Simulation summary

r²SCAN-D4//ωB97X-D3(BJ) gives the F-loss channel forming CF2CFO⁻ in DEA to gaseous CF3COF (parent molecule: trifluoroacetyl fluoride) (remark: not checked against measurements) a reaction threshold energy from thermochemistry at 0 K of 2.83 eV.
CCSD(T)//ωB97X-D3(BJ) predicts that the gas-phase protolysis MoO2Br2 + HN(CH3)2 → MoO2(N(CH3)2)Br + HBr (remark: the same calculation in ωB97M-V missed its lab check on activation energies; its basis overbinds saddles with such heavy atoms, so the barrier is probably too low) has an activation enthalpy at 298 K relative to the separated reactants on the singlet surface of 34.8 kJ mol⁻¹.
r²SCAN-D4//PBE0-D3(BJ) predicts that the gas-phase reaction CuCp(PF3) → CuCp + PF3 (remark: this method missed its lab check) has a bond dissociation enthalpy, ΔH_298 of 232.9 kJ mol⁻¹.
LDA on rescaled PBEsol geometries predicts that the step along [011] on the Al-terminated (100) surface of AlRu in Pm-3m (unreconstructed, one layer high, from the vicinal (6 -1 1) surface with terraces 12.6 Å wide, second lowest-energy edge termination in PBEsol at midway chemical potentials, whose least coordinated atom is Al with 4 neighbours, with 1 more Al atom per period than the crystal and its terraces would have) (remark: the same calculation in r2SCAN+rVV10 missed its lab check) has a step energy per repeat unit at the midpoint of the pure-element chemical potential limits of 1848 meV, a ledge energy per unit length at the centre of the chemical potential window set by the pure elements of 441.2 meV/Å, an E_step per period (Ru-rich, μ_Ru = μ of pure Ru) of 2476 meV and an E_step per period (Al-rich, μ_Al = μ of pure Al) of 1219 meV.
ωB97M-V//ωB97X-D3(BJ) predicts that the gas-phase formation of BHBr2 and SiH3SiH2Br from BBr3 and Si2H6 via ligand exchange (remark: not checked against measurements) has a reaction enthalpy ΔH_r (298 K) of -23.3 kJ mol⁻¹, a ΔG of reaction at 100 °C and 1 bar of -32.5 kJ mol⁻¹, a ΔG of reaction at 200 °C and 1 bar of -34.7 kJ mol⁻¹, a ΔG of reaction at 300 °C and 1 bar of -36.8 kJ mol⁻¹ and a ΔG of reaction at 400 °C and 1 bar of -38.9 kJ mol⁻¹.
B3LYP-D4/C-PCM with no outer waters gives aqueous C6H7N3O2²⁻ (singlet; ligand, in any protonation state: L-histidinate) a distance from the most positive H to its bonded N atom of 1.023 Å and a zero-point energy of 351.7 kJ mol⁻¹.
HSE06 on r²SCAN geometries predicts that an excess Mo atom in non-crystalline Al2O3 (E_F = (E_VBM + E_CBM)/2) (remark: not checked against measurements; a learned potential made the glass; a higher charge may be more stable) has a thermodynamically stable charge state of 3 e.
rev-vdW-DF2//r²SCAN+rVV10 gives the removal of one surface atom as AlO(g) on clean NiAl(110) surface after uptake of 26.0 O atoms/nm² (0.92 nm² supercell) (remark: not checked against measurements; a rebuilt layer, which a real surface needn't reach; an upper bound; its electronic state is in doubt) a ΔE_rem (minimum over sites found, any ligands supplied by the surface) of 9.12 eV.
rev-vdW-DF2 gives CH3CH2I adsorbed on the Pt (111) facet (remark: this method missed its lab check) an E_ad (negative = bound) of -1.21 eV and a formation energy (gas-phase references: CH4, HI, H2) of 0.02 eV.
non-spin-polarized r²SCAN+rVV10//rev-vdW-DF2 in VASP predicts that the reaction SiIOH* → SiOH* + I* on tetragonal MoSi2(112) (remark: the same calculation in rev-vdW-DF2 missed its lab check; these minima needn't be the lowest) has a forward barrier height from the neighboring reactant-side minimum to the saddle point of 0.100 eV and an E_a,rev from the local minimum directly following the TS of 0.526 eV.
HSE06 on r²SCAN geometries predicts that an O atom (bonded to 4 Zn; 2.86 Å from the defect) at an O vacancy holding one H (charge -1; as H on metal; the missing O was bonded to 1 In, 1 Ga and 1 Zn; nearest metals Ga at 1.4 Å, In at 1.7 Å, Zn at 2.2 Å, Zn at 3.3 Å and In at 3.5 Å) in a-InGaZnO4 (remark: such values missed their lab check; a learned potential made the glass; metals trap two of the electrons, and in HSE06 such forms are almost never as stable as charge +1) has an electric quadrupole coupling constant C_Q of the O-17 nucleus of 2.43 MHz.
rev-vdW-DF2 on r²SCAN+rVV10 geometries gives Li single atom + V_S(top) + V_S(bottom), nearest pair, in free-standing 1T-SnS2 monolayer (remark: not checked against measurements) a ΔE‡ for passage through the sheet, relative to the landing site of 1.35 eV.
HSE06-D3(BJ)//r²SCAN+rVV10 gives the etch step (*Si)2(*SiCl)Si• + NF3(g) → (*Si)2(*SiCl)SiF + NF2(g) (the dangling bond taking F from NF3) on Si(100)-(2×1), with one Cl on each dimer atom (1.18 nm² cell) (remark: its k-points omit Γ, so the gap may be too wide) a computed initial thin-slab band gap including surface states of 1.48 eV, an E_HOMO − E_vac of the slab before reaction of -6.32 eV, a lowest unoccupied level of the slab relative to the vacuum level before reaction of -4.84 eV, a computed band gap of the thin slab at the transition state, including surface states of 1.27 eV, a computed thin-slab band gap including surface states after the reaction step and removal of any gaseous product of 1.95 eV and an E_HOMO of the reacted slab (E_vac = 0, any gas product removed) of -6.61 eV.
PBEsol (partly with r²SCAN force constants) + T-matrix gives F_{O} in wurtzite ZnO (charge state +1) (remark: not checked against measurements; the defect's scattering is probably a little low; a weak resonance can come from the cell's size) a resonance frequency for phonon scattering of 5.4 THz.
ωB97X-D3(BJ) predicts that gaseous TiCpCl3 (name: trichloro(cyclopentadienyl)titanium) has a max ∠(Cl–Ti–Cp) of 115 °.
DFT-r2SCAN gives Na on C's site in C in Fd-3m (in its lowest form at each charge) an Ω_rel at q = 0 of 10.5 Å3, a formation energy sensitivity to equibiaxial tensile strain in the (001) plane for the defect with charge 0, ∂E_form/∂ε of -528 meV/% and a strain derivative of the defect formation energy under uniaxial tension along [110], charge state 0 of -261 meV/%.
RPBE//r²SCAN+rVV10 gives benzotriazole adsorbed on clean (0001) surface of ruthenium (surface cell area 1.01 nm²) (remark: not checked against measurements) a ΔE_ads for the molecularly adsorbed state (negative = stable) of -0.21 eV.
optB88-vdW//r²SCAN+rVV10 gives MoO2Br2 adsorbed on a full inhibitor layer of bis(dimethylamino)dimethylsilane (bound by SiMe2(NMe2)2 → SiC6H17N2* + ½ H2; 2.0 per nm²) on clean (110) surface of molybdenum (surface cell area 1.54 nm²) (remark: not checked against measurements; it binds more strongly between the inhibitors; the adsorbed precursor is ionized, so this holds only at about one per cell) a ΔE_ads for the molecularly adsorbed state (negative = stable) of -1.48 eV.
LAK on r²SCAN geometries gives an In atom (bonded to 6 O at 2.12 to 2.44 Å) in amorphous InGaZnO_x (In/Ga/Zn molar ratio 5/1/3) (quenched structure 2, no defects) (remark: such values missed their lab check, which had only other elements; a learned potential made the glass) a C_Q(¹¹⁵In) of -177 MHz.
DD-PBE0 on HSE06 geometries predicts that a nearest-neighbor C_{N}–B_{Si} pair in beta-Si3N4 (charge -1, spin 1/2, on the N site with 3 Si at a mean 1.73 Å, about Cs symmetry, nucleus: N with 3 Si at 1.72 to 1.74 Å, 2.92 Å from the atom with the most spin, mean of 2 alike) has an isotropic part of the nitrogen-14 hyperfine tensor of 2.75 MHz, a nitrogen-14 anisotropic hyperfine parameter (A∥ − a)/2 of 0.77 MHz, a ¹⁴N nuclear quadrupole coupling constant of -2.35 MHz and a Voronoi spin population of the atom of 0.012 electrons.
LAK on r²SCAN+rVV10 geometries predicts that 2H-MoSe2 (P63/mmc) with Nb on 3.12% of the Mo sites (5.0×10²⁰ cm⁻³) (bulk layered crystal, periodic array of neutral dopants, at the undoped r2SCAN+rVV10 lattice, no spin-orbit coupling) (remark: the same calculation in HSE06 missed its lab check) has a m_opt,c of the pristine host under rigid-band hole doping to the same carrier concentration of 1.34 m0 and an optical effective mass perpendicular to the c axis of the undoped host in the rigid-band approximation at the same hole concentration of 0.872 m0.
scalar-relativistic r²SCAN gives a neutral B atom interacting with a neutral K atom in vacuum (lowest-energy electronic state found) an energy separation of the two lowest-lying electronic configurations found at an internuclear distance of 0.07 Å of 0.74 eV, an energy separation of the two lowest-lying electronic configurations found at an internuclear distance of 0.1 Å of 0.51 eV, an energy separation of the two lowest-lying electronic configurations found at an internuclear distance of 0.125 Å of 0.59 eV, an energy separation of the two lowest-lying electronic configurations found at an internuclear distance of 0.2 Å of 0.43 eV, an energy separation of the two lowest-lying electronic configurations found at an internuclear distance of 0.25 Å of 0.52 eV and an energy separation of the two lowest-lying electronic configurations found at an internuclear distance of 0.45 Å of 0.82 eV.
DFT-HSE06 gives C_{O} in quartz (SiO2) in P3_221 (charge +1, spin 1/2, about C1 symmetry, nucleus: O with 2 Si at 1.60 to 1.61 Å, 2.63 Å from the atom with the most spin) (remark: this charge is never the stable one) a PAW-sphere p spin population of the atom of 0.011 electrons.
DFT-r2SCAN gives antipolar orthorhombic (Pbca) ZrO2 with Mg on 3.12% of the cation sites and compensating vacancies on 1.56% of the O sites (clamped to the polar phase's (111) plane at +1% biaxial strain, in its own lowest orientation, one quasi-random Zr31MgO63 cell) (remark: not checked against measurements) a total energy difference with respect to the Pca2_1 ferroelectric film of 0.2 meV per formula unit.